clean TiN(100), dicarbonyl(methylcyclopentadienyl)(nitrosyl)molybdenum adsorbed on a full inhibitor layer of acetylacetone (enol) (bound by Hacac → C5H7O2* + ½ H2; 3.4 per nm²), cell footprint 1.78 nm² by r²SCAN+rVV10 (remark: its electronic state is in doubt) -> minimum distance between hydrogen atoms of the molecule and hydrogen atoms of the inhibitors 2.23 angstrom, vertical distance of the precursor's Mo above the undisturbed layer's highest heavy atom 3.4 angstrom, net Bader charge of the adsorbed molecule -0.10 e
bare (0001) face of ruthenium, (1-ethyl-1,4-cyclohexadiene)(ethylbenzene)ruthenium adsorbed on a full inhibitor layer of 3-hexyne (bound by hexyne → C6H9* + ½ H2; 3.2 per nm²), cell footprint 1.57 nm² by r²SCAN+rVV10 -> minimum distance between hydrogen atoms of the molecule and hydrogen atoms of the inhibitors 2.05 angstrom, vertical distance of the precursor's Ru above the undisturbed layer's highest heavy atom 2.9 angstrom, net Bader charge of the adsorbed molecule 0.01 e